First-principles data

| compound | symmetry | system | method | total magnetic moment per atom [μB/atom] |
|---|---|---|---|---|
| GdCo12C6 | R-3m | - | PBE+U | 0.24 |
| Cr2SbTe | P-6m2, hexagonal | (0001) plane strained biaxially by +1.2% | GGA-PBEsol | 1.52 |
| Fe2Pt3Ni3 | Pmm2, orthorhombic | (001) plane strained biaxially by +1.6% | SCAN | 1.29 |
| CuGaO2 | Cmmm, orthorhombic | initial structure: Cmmm, form 1 | PBE+D4 | 0.02 |
| KCrAs2S7 | C2, monoclinic | (001) plane strained biaxially by +1.6% | GGA-PBEsol | 0.27 |
| PbRuO4 | Cmmm, orthorhombic | at 4 gigapascals | GGA-PBE | 0.00 |
| CuScCr2Se6 | R3, rhombohedral | in the unit cell of CuAlCr2Se6 | HSE06 hybrid DFT | 0.49 |
| Hf2TiVO8 | C2/m, monoclinic | - | GGA-PBE | 0.08 |